Calculated properties

MgZnO2 (Pmc21) with Ta on 6.25% of the Mg sites (1.3×10²¹ cm⁻³), ordered alloy, periodic array of neutral dopants, at the undoped r2SCAN lattice, site symmetry 1, no spin-orbit coupling; DFT-r2SCAN (remark: the same calculation in HSE06 missed its lab check; another form is close in energy, and other methods may prefer it); E_F − E_VBM 3.857 eV; doping-induced increase in optical bandgap 1.211 eV; m*_opt (electrons) 0.650 m_e; bare plasma frequency ω_p 1.68 eV
non-crystalline In–Ga–Zn oxide with [In]:[Ga]:[Zn] = 2:1:3, Zn atom (bonded to 4 O; 3.68 Å from the defect) at an O vacancy (charge 0; the missing O was bonded to 3 In and 1 Zn; nearest metals In at 2.2 Å, In at 2.3 Å, Zn at 2.4 Å, Zn at 3.2 Å and Zn at 3.2 Å); HSE06 on r2SCAN geometries (remark: such values missed their lab check; a learned potential made the glass; it may ionize in a larger cell; includes a lasting rearrangement of the glass); ⁶⁷Zn NQCC (C_Q) -20.9 MHz
gaseous GeCl2(OMe), name: dichloro(methoxo)germanium; G0W0@ωB97X-D3(BJ)//ωB97X-D3(BJ) (remark: not checked against measurements); electron binding energy of occupied level 13, numbered downward from the highest with degenerate levels taken together 13.9 eV; electron binding energy of occupied level 14, numbered downward from the highest with degenerate levels taken together 15.2 eV; electron binding energy of occupied level 15, numbered downward from the highest with degenerate levels taken together 15.6 eV; electron binding energy of occupied level 16, numbered downward from the highest with degenerate levels taken together 16.1 eV; electron binding energy of occupied level 17, numbered downward from the highest with degenerate levels taken together 17.9 eV; electron binding energy of occupied level 18, numbered downward from the highest with degenerate levels taken together 18.3 eV
Mg4 adsorbed on clean wurtzite ZnO(10-10), most favorable adsorption geometry found, cluster unreacted with the surface; rev-vdW-DF2 (remark: the same calculation in r2SCAN+rVV10 missed its lab check; rests on an intact structure that is metastable against reacting with the surface; the flat form isn't level); energy gain per atom on clustering of isolated adatoms (positive if clustering is favourable) -0.30 eV; energy per atom above the bulk-metal reference -0.29 eV; binding energy per atom relative to free atoms (positive = bound) 1.66 eV; dissociation energy into adsorbed 2-atom and 2-atom clusters -1.25 eV